Ba2Sb2As3P (P1) by DFT (r2SCAN) → volume 30 A^3/atom
CePt3B (Pm-3m) by DFT (PBEsol) (remark: doubtful: the average over energy may be far from the value at the Fermi level itself, and can even change the other way) → average DOS within approximately ±0.4 eV of the Fermi level 2.092 states/eV per atom
In4Al2P3As3 (Pmm2) by hybrid DFT (HSE06) → theoretical max. energy gap near EF 1.445 eV, theoretical ε(lowest unoccupied) − ε(highest occupied) 1.445 eV
Nb2Mo4IrAl (Pm), Nb_{Ir}^0 defect, vs. pure elements, 32 atoms/cell by SevenNet-0 (machine-learned potential) → defect formation enthalpy ΔHf 1.0 eV